Simulation summary

DFT-r2SCAN predicts that Mn₄Al₃ (space group C2/m) has an average Bader charge of Mn of -0.23 e and an average Bader charge of Al of 0.31 e.
r2SCAN+rVV10 predicts that BaIn₂Te₂Se₂ (space group Cccm) has a bulk-to-shear modulus ratio of 1.73, a longitudinal sound velocity of 3.01 km/s, a transverse sound velocity of 1.72 km/s, a Debye sound velocity vD of 1.91 km/s, a Debye temperature of 175 K and a κph,min of 0.34 W m-1 K-1.
r2SCAN+rVV10 gives Cs₂AgNbSe₄ (space group Fddd) a bulk modulus B of 18 GPa.
DFT-r2SCAN gives Y₄HfAs₅ (space group I4/m) an yttrium 4d density of states at the Fermi energy per eV per yttrium atom of 0.26, a hafnium 5d density of states at the Fermi energy per eV per hafnium atom of 0.46, an arsenic 4s density of states at the Fermi energy per eV per arsenic atom of 0.002 and an arsenic 4p density of states at the Fermi energy per eV per arsenic atom of 0.073.
DFT-r2SCAN predicts that TaRuAs (space group P-6m2) has a Vzz at the Ta nucleus of -10.2 ×10²¹ V/m², a tantalum electric field gradient (EFG) asymmetry parameter of 0.00, a magnitude of the Ta quadrupole coupling constant of 782 MHz, a position of the highest-frequency peak in the tantalum NQR spectrum of 167 MHz, a Vzz at the Ru nucleus of 1.00 ×10²¹ V/m² and a ruthenium electric field gradient (EFG) asymmetry parameter of 0.00.
DFT-HSE06 predicts that NH4CsI2 (space group I41/amd) has a computed electronic band gap of 4.74 eV.
r2SCAN+U+rVV10 predicts that WHBr6 (space group P-1) has an E_above_hull of 23 meV/atom and a mass density of 5.06 g/cm³.
DFT-r2SCAN gives Sc₄RhPd₅ (space group C2/m) a NN Sc–Pd separation of 2.66 angstrom, a NN Sc–Rh separation of 2.66 angstrom and a NN Rh–Pd separation of 2.81 angstrom.